DFT-LDA run on trigonal Sn4S3Se2Te3 (P3m1, no. 156), neutral missing Se atom (V_Se) (site 2 of 2), 36-atom cell, chemical potentials of the pure elements (remark: doubtful: it includes the strain energy of another functional's geometry) finished: formation energy E_f = 0.58 eV
r2SCAN meta-GGA run on rhombohedral Zr3N2 (R-3c, no. 167), neutral missing N atom (V_N), 30-atom supercell, Zr-rich conditions finished: formation energy E_f = -0.04 eV
r2SCAN meta-GGA run on NaCaLaF6 (P3), neutral F vacancy (next to 2 Ca, 8 F, 1 La and 1 Na), 27-atom cell, from the pure elements finished: formation energy E_f = 6.84 eV
DFT-LDA run on monoclinic PbC2N2S2 (C2/c, no. 15), neutral missing C atom (V_C), 28-atom cell, chemical potentials of the pure elements (remark: doubtful: it includes the strain energy of another functional's geometry) finished: formation energy E_f = 1.48 eV
PET-OMat-S (machine-learned potential) run on monoclinic Sn4Fe3 (C2/m, no. 12), neutral native Sn interstitial (Sn_i), 28-atom supercell, Fe-rich conditions finished: formation energy E_f = 1.66 eV
r²SCAN+rVV10 run on triclinic Mo3TaSe4Te4 (P1, no. 1), neutral native Te interstitial (Te_i), 24-atom cell, chemical potentials of the pure elements (remark: doubtful: the cells may differ in a second way, such as a distortion that only some of them made, so their differences needn't come from the stated change) finished: formation energy E_f = 2.50 eV
r²SCAN+SOC run on tetragonal Ga6MoHf (P4/mmm, no. 123), neutral Hf-on-Ga antisite defect (Hf_Ga) (next to 8 Ga and 4 Hf), 32-atom cell, chemical potentials of the pure elements finished: formation energy E_f = 1.30 eV
r²SCAN-L run on TiWPt2Si4 (P4/mmm), neutral Pt vacancy (next to 2 Pt, 8 Si and 4 W), 32-atom cell, from the pure elements (remark: doubtful: it includes the strain energy of another functional's geometry) finished: formation energy E_f = 1.31 eV
PET-OMat-S (machine-learned potential) run on triclinic Ge11Si (P1, no. 1), neutral missing Ge atom (V_Ge) (site 2 of 6), 36-atom supercell, Ge-rich conditions finished: formation energy E_f = 2.65 eV
DFT (PBEsol) run on triclinic Cr2CoSSe3 (P1, no. 1), neutral missing Se atom (V_Se) (site 2 of 3), 28-atom cell, chemical potentials of the pure elements (remark: doubtful) finished: formation energy E_f = 2.21 eV
DFT (PBEsol) run on In3As2Sb (P63mc), neutral Sb vacancy, 36-atom cell, from the pure elements finished: formation energy E_f = 1.72 eV
DFT (PBEsol) run on rhombohedral Ga4In3P4As3 (R3m, no. 160), neutral In-on-As antisite defect (In_As) (next to 1 Ga and 3 In), 42-atom cell, chemical potentials of the pure elements (remark: doubtful: it relaxed to a cell whose proportions differ from the given one's by over 8%) finished: formation energy E_f = 2.04 eV
r²SCAN+D3(BJ) run on monoclinic Sc4H11F (Cm, no. 8), neutral missing Sc atom (V_Sc) (next to 11 H), 32-atom cell, chemical potentials of the pure elements finished: formation energy E_f = 5.44 eV
HSE06 hybrid DFT run on PaP2 (P4/nmm), neutral P vacancy (8-fold site), 24-atom cell, P-rich (remark: doubtful: it includes the strain energy of another functional's geometry) finished: formation energy E_f = 1.70 eV
OFR2 run on trigonal PtIrBaO6 (P312, no. 149), neutral native Ba interstitial (Ba_i), 27-atom cell, chemical potentials of the pure elements (remark: doubtful: it includes the strain energy of another functional's geometry) finished: formation energy E_f = -3.75 eV
BEEF-vdW run on La2IrAu3Ga4 (P-4m2), neutral Ga vacancy (site 1 of 3), 30-atom cell, from the pure elements (remark: doubtful: it includes the strain energy of another functional's geometry) finished: formation energy E_f = 0.90 eV
DFT (PBEsol) run on rhombohedral Al5GaPAs5 (R3, no. 146), neutral missing As atom (V_As) (site 3 of 3), 24-atom cell, chemical potentials of the pure elements finished: formation energy E_f = 3.84 eV
vdW-DF-cx run on GaAl3As2Sb2 (P-4m2), neutral Ga interstitial, 32-atom cell, from the pure elements (remark: doubtful: it includes the strain energy of another functional's geometry) finished: formation energy E_f = 1.86 eV
r²SCAN+SOC run on orthorhombic Zn3CdSTe3 (Pmm2, no. 25), neutral S-on-Te antisite defect (S_Te) (next to 1 Cd and 3 Zn), 32-atom cell, chemical potentials of the pure elements (remark: doubtful: it includes the strain energy of another functional's geometry) finished: formation energy E_f = -0.63 eV
DFT (PBEsol) run on Ti2WGe2 (P4/mbm), neutral H interstitial, 30-atom cell, from the pure elements finished: formation energy E_f = -0.48 eV
LAK run on monoclinic Hg3Cd2STe4 (Cm, no. 8), neutral missing Hg atom (V_Hg) (site 3 of 3), 30-atom cell, chemical potentials of the pure elements (remark: doubtful: it includes the strain energy of another functional's geometry) finished: formation energy E_f = 0.74 eV
DFT (PBEsol) run on In2Au4SbBi (I4/mmm), neutral Au-on-Sb antisite, 32-atom cell, from the pure elements (remark: doubtful: it relaxed to a cell whose proportions differ from the given one's by over 8%) finished: formation energy E_f = 0.66 eV
DFT (PBEsol) run on rhombohedral CrTiC (R3m, no. 160), neutral missing Cr atom (V_Cr), 36-atom cell, chemical potentials of the pure elements finished: formation energy E_f = 2.54 eV
HSE06 hybrid DFT run on RhZnSb (F-43m), neutral Zn vacancy, 24-atom cell, from the pure elements (remark: doubtful: it includes the strain energy of another functional's geometry) finished: formation energy E_f = 1.25 eV
HSE06 hybrid DFT run on monoclinic Al3Ga4P3As4 (Cm, no. 8), neutral As-on-Al antisite defect (As_Al) (next to 1 As and 3 P), 28-atom cell, chemical potentials of the pure elements finished: formation energy E_f = 3.10 eV
DFT (PBEsol) run on trigonal Al8Zr3Y (P3m1, no. 156), neutral missing Al atom (V_Al) (site 2 of 4), 36-atom cell, chemical potentials of the pure elements finished: formation energy E_f = 2.49 eV
r2SCAN meta-GGA run on Sr2MnWO6 (P21/c), neutral O vacancy (site 1 of 3), 40-atom cell, from the pure elements (remark: not the ground state) finished: formation energy E_f = 5.84 eV
HSE06 hybrid DFT run on rhombohedral AlGa3InN5 (R3m, no. 160), neutral missing Ga atom (V_Ga) (site 1 of 3), 40-atom cell, chemical potentials of the pure elements (remark: doubtful: it includes the strain energy of another functional's geometry) finished: formation energy E_f = 7.18 eV
r2SCAN meta-GGA run on tetragonal AgPd4Ca2Sb3 (P-4m2, no. 115), neutral Pd-on-Sb antisite defect (Pd_Sb) (4-fold site), 30-atom cell, chemical potentials of the pure elements finished: formation energy E_f = 1.51 eV
optB86b-vdW run on FeIr6Pt (P4/mmm), neutral Ir vacancy (next to 8 Ir and 4 Pt), 32-atom cell, from the pure elements (remark: doubtful: it includes the strain energy of another functional's geometry) finished: formation energy E_f = 1.16 eV
AM05 run on tetragonal Cu3RhMg4 (P4/mmm, no. 123), neutral H in an interstitial position (H_i), 32-atom cell, chemical potentials of the pure elements (remark: doubtful: it includes the strain energy of another functional's geometry) finished: formation energy E_f = -0.12 eV
r²SCAN+SOC run on orthorhombic AgLaCaSi3 (Fmmm, no. 69), neutral missing La atom (V_La), 24-atom cell, chemical potentials of the pure elements finished: formation energy E_f = 3.90 eV